Crystal, Symmetry, Case, Theory, Remark, Result, expt.
orthorhombic Cu2GeSe3, Imm2, -, PBE, -, lattice constant a 4.052 Å; b-axis lattice constant 11.88 Å; c lattice constant 5.600 Å; calculated density 5.379 g cm⁻³; mean NN distance 2.422 Å; minimum nearest-neighbour distance 2.416 Å, "a = 5.589, c = 5.485 Å (298 K, on the paper's own axes), density 5.57 g/cm³"
L11 AgSbTe₂, -, "neutral tellurium antisite on the silver site, 28-atom cell, from the pure elements", LDA, doubtful: it includes the strain energy of another functional's geometry, formation energy E_f 0.23 eV, -
Ga2Al2P3As, R3m, "neutral Al-on-Ga antisite (next to 4 P), 32-atom cell", PBE0@PBE, -, calculated maximum gap around the Fermi energy 2.720 eV; calculated ε(lowest unoccupied) − ε(highest occupied) 2.720 eV, -
4H-CSi, P6₃mc, "antimony substitutional on silicon (site 2 of 2), 1 in 16", PBE+rVV10L, doubtful: it includes the strain energy of another functional's geometry, substitution energy 4.78 eV, -
ordered CdS₀.₅Te₀.₅, P3m1, "antimony substitutional on sulfur, under +3% of biaxial strain in the (0001) plane (on the ordered crystal's own axes), 16.7% Sb", HSE06+D3(BJ), -, calculated maximum gap around the Fermi energy 0.942 eV; calculated ε(lowest unoccupied) − ε(highest occupied) 0.000 eV, -
ordered SnS₁.₅Se₀.₅, -, "neutral selenium vacancy in a sheet, 36-atom cell", r2SCAN+D3(BJ)-ATM, -, calculated maximum gap around the Fermi energy 0.925 eV; calculated ε(lowest unoccupied) − ε(highest occupied) 0.925 eV, -
monoclinic ZrO2, P21/c, "(001) surface, 7.8 Å film", PBE, -, IP 7.25 eV, -
CN₄Ti₅, C2/m, "neutral nitrogen vacancy (site 1 of 2), 30-atom cell", r²SCAN, -, average DOS within approximately ±0.4 eV of the Fermi level 0.362 states/eV per atom, -
CdI2-type Br₂Mg, -, "sulfur substitutional on bromine, under -0.5% of biaxial strain in the (0001) plane, 1 in 18", PBE+D3(BJ), -, calculated maximum gap around the Fermi energy 3.601 eV; calculated ε(lowest unoccupied) − ε(highest occupied) 0.641 eV, undoped Br2Mg (P-3m1): band gap 8.2 eV
ordered CdZnSi₀.₅Ge₀.₅S₄, C2/m, -, PBE, -, lattice constant a 12.84 Å; b-axis lattice constant 7.359 Å; c lattice constant 7.360 Å, -
molybdenum rhenium selenide (MoRe₂Se₄), P1, "ruthenium substitutional on rhenium (site 2 of 4), 1 in 8", PET-OMat-S (machine-learned potential), -, substitution energy 0.11 eV, -
titanium aluminum carbide (Ti₅Al₂C₃), R-3m, "niobium substitutional on titanium (site 1 of 3), 20% Nb", AM05, -, average DOS within approximately ±0.4 eV of the Fermi level 0.370 states/eV per atom, -